1. CaAuSb, (10-10) thin film, around 8 angstroms thick, outermost gold swapped out for silver: r²SCAN IP 4.1 eV
2. RaAs2O6 (No. 162), (11-20) slab, 9.9 Å slab: r2SCAN+D3(BJ)-ATM IP 7.1 eV
3. CaBi2O6 (P-31m), (11-20) surface, 5.5 Å film: LDA IP 7.5 eV
4. Y2ScInN4 (No. 25), (100) slab, 11.9 Å slab: r2SCAN+D3(BJ) IP 3.6 eV
5. SrSnTeO6 (No. 149), (11-20) slab, 5.3 Å slab: HSE06 IP 7.3 eV
6. SrPdTe (No. 109), (110) slab, 14.1 Å slab: HSE06 IP 4.0 eV
7. RhNbO4 (No. 13), (001) slab, 10.2 Å slab: HSE06 IP 6.9 eV
8. BaScTe3 (No. 12), (001) slab, 8.1 Å slab: TASK IP 4.7 eV